{"compound": "titanium nitride (TiN)", "space_group": "#225", "system": "aluminum-on-titanium substitution (Al_Ti)", "method": "RPBE on r2SCAN geometries", "remark": "not checked against measurements", "solution energy (against bulk Al and bulk Ti) [eV]": 1.58}
{"compound": "PtAl2", "space_group": "Fm-3m", "system": "Cl trapped at a vacancy of Pt, Cl next to 8 Al, including the vacancy's formation, Cl taken from HCl with release of H2, removed Pt referred to the pure element", "method": "RPBE on rescaled r2SCAN geometries", "remark": "not checked against measurements", "solution energy (without zero-point energy) [eV]": 3.19, "solution energy (with zero-point energy from r2SCAN) [eV]": 3.16}
{"compound": "organosilicate glass (SiCOH) with 25% of its bridges as Si-CH2-Si (Si32C16O48H32 model)", "system": "one He atom, at one cell's lowest site, centred 2.57 Å from the nearest atom of the undisturbed glass, closest contact He to H 2.59 Å", "method": "PBE0-D3(BJ) on r2SCAN+rVV10 geometries", "remark": "not checked against measurements; the glass is a bond-switching model", "solution energy (from the free gas, negative if bound) [eV]": -0.04}
{"compound": "tantalum nitride (TaN)", "space_group": "#189", "system": "fluorine in an interstitial position (F_i), most stable site, F next to 4 Ta and 6 N, F taken from F2 gas", "method": "r²SCAN", "remark": "not checked against measurements", "solution energy (without zero-point energy) [eV]": -1.15, "solution energy (with zero-point energy) [eV]": -1.09}
{"compound": "a-SiOC (9 at.% C, H-free, Si42C10O64 supercell)", "system": "one CO2 molecule, at one cell's lowest site, centred 2.9 Å from the nearest atom of the undisturbed glass, closest contact C to O 2.88 Å", "method": "r2SCAN on r2SCAN+rVV10 geometries", "remark": "not checked against measurements; the glass is a bond-switching model; for the intact gas, which may also react with the glass", "solution energy (from the free gas, negative if bound) [eV]": -0.23}
{"compound": "trinickel aluminide (Ni3Al)", "space_group": "#221", "system": "Cl bound to the Al vacancy, Cl next to 12 Ni, including the vacancy's formation, Cl taken from Cl2 gas, removed Al referred to the pure element", "method": "r2SCAN+rVV10 on rescaled r2SCAN geometries", "remark": "not checked against measurements; run without spin, though r2SCAN would give the crystal moments", "solution energy (without zero-point energy) [eV]": 4.01, "solution energy (with zero-point energy from r2SCAN) [eV]": 4.02}
{"compound": "AuAl2", "space_group": "Fm-3m", "system": "interstitial N, most stable site, N taken from N2 gas", "method": "RPBE on rescaled r2SCAN geometries", "remark": "not checked against measurements", "solution energy (without zero-point energy) [eV]": 1.70, "solution energy (with zero-point energy from r2SCAN) [eV]": 1.71}
{"compound": "an extra Cu atom in amorphous Al3O3N", "system": "charge +2, Fermi level at mid-gap, mean over cells' lowest sites", "method": "PBEsol on r2SCAN geometries", "remark": "not checked against measurements; a learned potential made the glass; charge or spin leaves the guest in some cells; the glass settled further in some cells", "solution energy (against bulk Cu) [eV]": 2.33, "solution energy (against a free Cu atom) [eV]": -1.75}
{"compound": "glassy HfO2", "system": "one H2 molecule, at one cell's lowest site, centred 2.41 Å from the nearest atom of the undisturbed glass, closest contact H to O 2.20 Å", "method": "r2SCAN on r2SCAN+rVV10 geometries", "remark": "not checked against measurements; a learned potential made the glass; for the intact gas, which may also react with the glass", "solution energy (from the free gas, negative if bound) [eV]": 0.09}
{"compound": "titanium carbide (TiC)", "space_group": "#225", "system": "hydrogen in an interstitial position (H_i), most stable site, H next to 1 C, H taken from H2 gas", "method": "RPBE on rescaled r2SCAN geometries", "remark": "not checked against measurements", "solution energy (without zero-point energy) [eV]": 1.07, "solution energy (with zero-point energy from r2SCAN) [eV]": 1.24}
{"compound": "an extra In atom in amorphous WN", "system": "relaxed from the largest voids, mean over sites", "method": "PBEsol on r2SCAN geometries", "remark": "not checked against measurements; a learned potential made the glass; the glass settled further at some sites", "solution energy (against bulk In) [eV]": 1.58}
{"compound": "amorphous Si40O40N18C10H14 cell representing SiOCN with 11 at.% H", "system": "one He atom, at one cell's lowest site, centred 2.88 Å from the nearest atom of the undisturbed glass, closest contact He to H 2.87 Å", "method": "rev-vdW-DF2 on r2SCAN+rVV10 geometries", "remark": "not checked against measurements; the glass is a bond-switching model", "solution energy (from the free gas, negative if bound) [eV]": -0.06}